monoclinic HfO2 (P21/c), C on O's site next to In on Hf's site, charge 0, spin 1/2, on the O site with 3 Hf at a mean 2.08 Å, about C1 symmetry, nucleus: O with 2 Hf at 1.98 to 2.05 Å and 1 In at 2.16 Å, 2.78 Å from the atom with the most spin; HSE06 hybrid DFT; isotropic ¹⁷O hyperfine constant A_iso: -13.0 MHz; anisotropic ¹⁷O hyperfine coupling constant b (A∥ = a + 2b): -2.76 MHz; nuclear quadrupole coupling constant of ¹⁷O: -1.04 MHz; asymmetry parameter η: 0.53; net unpaired spin inside the atomic Voronoi polyhedron: 0.019 electrons; s-projected spin magnetization within the atom's PAW sphere: 0.002 electrons
alpha-alumina, pair made of a hafnium dopant on an aluminum site and a fluorine dopant on an oxygen site, charge -1, spin 1/2, about C1 symmetry, nucleus: O with 4 Al at 1.86 to 1.98 Å, 3.28 Å from the atom with the most spin; PBEsol on HSE06 geometries; isotropic ¹⁷O hyperfine constant A_iso: -11.6 MHz; anisotropic ¹⁷O hyperfine coupling constant b (A∥ = a + 2b): -1.50 MHz; nuclear quadrupole coupling constant of ¹⁷O: 2.28 MHz; net unpaired spin inside the atomic Voronoi polyhedron: 0.016 electrons